Computed values

rev-vdW-DF2 gives the reaction CH3CHCH* → CH3CHC* + H* on Al-terminated θ-CuAl2(001) (remark: this method missed its lab check) an activation barrier from the adsorbed reactant of 1.16 eV.
rev-vdW-DF2 gives the loss of one H atom from adsorbed AlH3Cl to the W(110) surface, leaving AlH2Cl* and H* (remark: this method missed its lab check) an activation barrier from the adsorbed reactant of 0.05 eV.
optB88-vdW//rev-vdW-DF2 predicts that CH3CN* dissociation to CH2CN* + H* on the NiSi(111) surface exposing both Ni and Si (remark: the same calculation in rev-vdW-DF2 missed its lab check) has an activation barrier from the adsorbed reactant of 1.18 eV and an energy of the transition state relative to the gas-phase reactant of -0.66 eV.
rev-vdW-DF2 predicts that the reaction CpH* → (Cp)* + H* on Rh(111) precovered with 7.9 CO per nm² (1.01 nm² cell) (remark: this method missed its lab check on clean surfaces' barriers) has an activation barrier from the adsorbed reactant of 0.25 eV, a reverse activation barrier from the separately adsorbed products of 0.73 eV and an energy of the transition state less that on the clean surface, both relative to the gas of 0.36 eV.
r²SCAN+rVV10//rev-vdW-DF2 gives the reaction CCHCHC(O)CHC* → CHCHC* + CCHCO* on Ru(10-15) (remark: the same calculation in rev-vdW-DF2 missed its lab check) an activation barrier from the adsorbed reactant of 0.56 eV.
optB88-vdW//rev-vdW-DF2 predicts that the loss of one N atom from adsorbed CH3C(O)2N to the Cu(111) surface, leaving CH3C(O)O* and N* (remark: the same calculation in rev-vdW-DF2 missed its lab check) has an activation barrier from the adsorbed reactant of 0.27 eV.
rev-vdW-DF2 predicts that chlorine loss from adsorbed SiH3Cl (SiH3Cl* → SiH3* + Cl*) on the Mo/Si-terminated (110) slab of tetragonal MoSi2 (remark: this method missed its lab check; it probably has a faster way to split) has an activation barrier from the adsorbed reactant of 0.12 eV and an energy of the transition state relative to the gas-phase reactant of -1.49 eV.
rev-vdW-DF2 predicts that the reaction SiH2I* → SiHI* + H* on Ru/Si-terminated CsCl-type RuSi(110) (remark: this method missed its lab check) has an activation barrier from the adsorbed reactant of 0.79 eV.
rev-vdW-DF2 gives the breakup of surface-bound CH3CCH3 into surface-bound CH3CCH2 and H fragments on (021)-oriented, Si-terminated C49 TiSi2 (crystal axes chosen so that a < c < b) (remark: this method missed its lab check) an activation barrier from the adsorbed reactant of 0.49 eV.
r²SCAN+rVV10//rev-vdW-DF2 gives AlH(ads) → Al(ads) + H(ads) on RuAl(100) (Al termination) (remark: the same calculation in rev-vdW-DF2 missed its lab check) an activation barrier from the adsorbed reactant of 0.93 eV.
optB88-vdW//rev-vdW-DF2 predicts that Al–amidinate cleavage in adsorbed [MeC(NMe)2]AlI yielding surface-bound AlI and MeC(NMe)2 fragments on Al/Ni-terminated NiAl(110) (Me-amd: N,N'-dimethylacetamidinate) (remark: the same calculation in rev-vdW-DF2 missed its lab check; only an estimate, as no saddle converged; the top lies below the separated reactants or products) has an activation barrier from the adsorbed reactant of 0.53 eV.
rev-vdW-DF2 predicts that the splitting of CH2NCH2* into CH2N* and CH2* on the NiSi2(111) surface with silicon as the outermost layer (remark: this method missed its lab check) has an activation barrier from the adsorbed reactant of 1.48 eV.